Computed values

We ran GGA-PBEsol on Si randomly substituted for Os in OsSi in Pm-3m, cubic (concentration 12% on the osmium sublattice, 6.1 per 100 sites overall) (remark: many defects may have changed form on relaxing) and found that its typical spacing from one osmium atom to the closest other osmium atom is 2.93 Å, its typical interatomic distance from osmium to the closest silicon atom is 2.48 Å and its typical spacing from one silicon atom to the closest other silicon atom is 2.58 Å.